First-principles data

With rev-vdW-DF2, we obtain for the reaction Al(N(CH3)2)2I* → Al(N(CH3)2)2* + I* on Al-terminated θ-CuAl2(001) (remark: this method missed its lab check) an activation barrier from the adsorbed reactant of 0.67 eV and an energy of the transition state relative to the gas-phase reactant of -2.18 eV.
With harmonic transition-state theory on RPBE//rev-vdW-DF2, we obtain for the reaction Ru(tmm)(CO)2* → Ru(tmm)(CO)* + CO* on Ru(0001) (tmm: trimethylenemethane) (remark: the barrier may be too low, as DFT didn't follow the whole path) a log10 of the forward rate constant in s⁻¹ (200 °C) of 9.1, a log10 of the forward rate constant in s⁻¹ (300 °C) of 9.8, a log10 of the forward rate constant in s⁻¹ (400 °C) of 10.4 and a log10 of the backward rate constant in s⁻¹ (300 °C, per site at unit coverages) of 6.4.
With ωB97X-D3(BJ), we obtain for gaseous mmp⁺ (singlet, rearranged, cation of: 1-methoxy-2-methyl-2-propoxyl radical) a zero-point energy of 4.315 eV.
With ωB97M-V without VV10//ωB97X-D3(BJ), we obtain for gaseous Cu(OH)2 (name: dihydroxocopper) a dipole moment of 0.00 D.
Calculations on a surface Co atom (bonded to 9 Co, and to S of the adsorbate; level with the adsorbate-free surface's top heavy atom) beside reacted MeSO3H (split into CH3O2S (on Co) and OH (on Co)) on bare Co(0001) slab (surface concentration Γ = 1.19 nm⁻²) with r2SCAN ΔSCF on r2SCAN+rVV10 geometries (remark: its lab check passed, but had no case like this; other products may be lower; about the mean of a spin-split line) yield a core-level Co 2p3/2 binding-energy shift (relative to the substrate's own line) of -0.09 eV, an initial-state part of the Co 2p3/2 shift (relative to the substrate's own line) of -0.29 eV and a final-state (screening) part of the Co 2p3/2 shift (relative to the substrate's own line) of 0.20 eV.
Calculations on an O atom (bonded to 2 In and 1 Ga; to 3 In and 1 Ga without the defect; 3.20 Å from the defect) at interstitial H (charge -1; as a hydroxyl; nearest metals Ga at 2.5 Å, Ga at 2.6 Å, In at 2.8 Å, Ga at 3.1 Å and Ga at 3.1 Å) in amorphous indium gallium zinc oxide with an atomic ratio of In:Ga:Zn = 2:1:1 with r2SCAN (remark: such values missed their lab check; a learned potential made the glass; it may ionize in a larger cell; metals trap two of the electrons, and in HSE06 such forms are almost never as stable as charge +1; includes a lasting rearrangement of the glass) yield a quadrupole coupling C_Q of ¹⁷O of 3.46 MHz and a field-gradient asymmetry η of 0.86.
With transition-state theory on ωB97M-V//PBE0-D3(BJ), we obtain for the gas-phase reaction InCl2(OEt) → InCl2(OH) + C2H4 (remark: not checked against measurements) a log10 of the high-pressure rate constant in s⁻¹ (200 °C) of -14.7, a log10 of the high-pressure rate constant in s⁻¹ (300 °C) of -9.7 and a log10 of the high-pressure rate constant in s⁻¹ (400 °C) of -6.2.
With r2SCAN, we obtain for an O atom (bonded to 1 In, 1 Ga and 2 Zn; 3.26 Å from the defect) at an O vacancy holding one H (charge +1; as H on metal; the missing O was bonded to 1 In, 1 Ga and 1 Zn; nearest metals Ga at 2.0 Å, In at 2.3 Å, Zn at 2.5 Å, Ga at 2.8 Å and Ga at 3.2 Å) in amorphous-phase InGaZnO₄ (remark: such values missed their lab check; a learned potential made the glass) a quadrupole coupling C_Q of ¹⁷O of 1.73 MHz and a field-gradient asymmetry η of 0.76.
Calculations on m-ZrO₂ (space group P21/c) with substitutional Nb at 6.25% of cation sites and N at 3.12% of anion sites (no applied stress, one SQS realization with cell contents Zr₃₀Nb₂O₆₂N₂) with r2SCAN+rVV10 (remark: not checked against measurements) yield a mean optical permittivity of 5.10.
Calculations on a single Cu adatom on θ-TaN(0001), with a full layer of NH in the places of the next N with transition-state theory on rev-vdW-DF2 (remark: the same calculation in r2SCAN+rVV10 missed its lab check on barriers; an idealized termination) yield a rate per path of hopping in the easiest direction (25 °C) of 1.9e+07 s⁻¹, a rate per path of hopping in the easiest direction (100 °C) of 2.6e+08 s⁻¹, a rate per path of hopping in the easiest direction (250 °C) of 5.2e+09 s⁻¹ and a rate per path of hopping in the easiest direction (400 °C) of 2.7e+10 s⁻¹.
Calculations on a 5-atom Cu cluster on bare NiAl(110) (unreacted with the surface) with r2SCAN+rVV10 (remark: this method missed its lab check) yield an energy of the heaped or upright form less the flat-lying form of 0.60 eV.
Calculations on the isolated neutral Rb–Rh diatomic system (state: lowest found, energy reference: free atoms) with scalar-relativistic PBE0 (remark: not checked against measurements) yield an interaction energy (0.7 Å apart) of 815.4 eV, an interaction energy (0.8 Å apart) of 502.0 eV, an interaction energy (0.9 Å apart) of 306.8 eV, an interaction energy (1 Å apart) of 187.2 eV, an interaction energy (1.1 Å apart) of 115.5 eV and an interaction energy (1.2 Å apart) of 71.95 eV.